DFT results

Q: What does r2SCAN give for GaMnIr2 (R-3m)?
A: The volume is 14 Å³ per atom.

Q: What does r2SCAN give for MgAg4CaO4 (C2)?
A: The volume is 17 Å³ per atom.

Task: estimate the r2SCAN result for FeSrN2 (P21/c).
Answer: formation energy per atom -0.6 eV atom⁻¹

Q: What does r²SCAN+rVV10 give for Cu2O3H3Cl (P21/m)?
A: The calculated E_gap is 1.1 eV.

Task: estimate the r²SCAN+rVV10 result for NiMg3Sb (R3m).
Answer: formation energy per atom -0.2 eV atom⁻¹

Task: estimate the r²SCAN+U result for MnLa2SrO6 (P21/c).
Answer: volume 14 Å³ per atom

Q: What does r²SCAN+rVV10 give for VSbF8 (P1)?
A: The formation energy per atom is -2.8 eV atom⁻¹.

Q: What does r2SCAN give for MnFe6Ni (P-6m2)?
A: The maximum on-site magnetic moment is 3.72 μ_B, the magnetization is 1.58 T, the unsigned degree of spin polarisation at EF is 52 % and the energy by which FM order is favored over the best competing order is -13 meV per magnetic atom.

Task: estimate the r²SCAN+rVV10 result for IrTeF7 (P21/c).
Answer: net magnetization 0.0 Bohr magnetons per atom

Task: estimate the r2SCAN result for Pd3TiSi3 (C2/c).
Answer: formation energy per atom -0.6 eV atom⁻¹

Q: What does r²SCAN+rVV10 give for ScBe2SmS5 (Pnma)?
A: The volume is 18 Å³ per atom.

Q: What does r²SCANh give for AlMnBeBO6 (P21/c)?
A: The volume is 8 Å³ per atom.

Q: What does r²SCAN+rVV10 give for YAu4P2F (P21/m)?
A: The net magnetization is 0.0 Bohr magnetons per atom.

Q: What does r²SCAN+DMFT at 600 K with a fixed double counting, paramagnetic give for Al7CuRu16Cr8 (Fm-3m) (double counting: fixed, bands: r2scan, kelvin: 600)?
A: The DMFT gap in the paramagnetic phase is 0.0 eV, the DMFT long-time local moment along one axis in the paramagnetic state, maximum over sites is 1.01 μ_B and the max. local √⟨m_z²⟩ (DMFT) is 2.15 μ_B.

Q: What does r2SCAN give for Mo13V6N20 (P-3)?
A: The net magnetization is 0.0 Bohr magnetons per atom.

Task: estimate the a photovoltaic cell's simulation (drift-diffusion, with HSE06's gap and AMSET on r²SCAN's bands) result for Sr4Sb2Te (I-42d) (light: 638, lifetime: 1, gap: HSE06, bands: semilocal).
Answer: ηPV (638 nm laser illumination) 39.0 %, open-circuit voltage (VOC) at a laser wavelength of 638 nm 1.25 V, short-circuit responsivity under a 638 nm laser 452 mA/W and FF under 638 nm laser irradiation 69 %

Task: estimate the r2SCAN result for Al8Fe3Cr (P42/mnm).
Answer: formation energy per atom -0.2 eV atom⁻¹

Task: estimate the r²SCAN+rVV10 result for SnGeSiS6 (P-1).
Answer: density ρ 3.18 g/cm³, decomposition energy ΔEd (compound minus competing phases) 67 meV atom⁻¹ and E_coh per atom 3.91 eV atom⁻¹

Task: estimate the r²SCAN+rVV10 result for Ga2LaP3 (Amm2).
Answer: formation energy per atom -0.9 eV atom⁻¹

Q: What does PBEsol give for a (1 0 0) slab of Rh2Si (Fm-3m)?
A: The surface formation energy is 2.3 J/m2.

Task: estimate the r²SCAN+rVV10 result for VCu2Bi (Pmm2) (no spin).
Answer: density ρ 9.66 g/cm³, E_coh per atom 3.88 eV atom⁻¹ and N(EF) 0.432 per eV per atom

Q: What does r2SCAN give for TiSrTeO5 (C2/c)?
A: The formation energy per atom is -2.4 eV atom⁻¹.

Task: estimate the r²SCAN+rVV10 result for NbRuS4 (Imm2).
Answer: formation energy per atom -0.9 eV atom⁻¹

Task: estimate the HSE06 result for Ru4TiCr2MgBa8O24 (P4/mmm).
Answer: calculated E_gap 1.8 eV